Compound & Symmetry & System & Method & Distance from the Sn atom to its nearest neighbour, P (charge +1) [Å] & Displacement of the Sn atom from the lattice site (charge +1) [Å] \\
\hline
InAl3P4 & P-43m & Sn on Al's site, an ordered alloy & HSE06 & 2.50 & 0.00 \\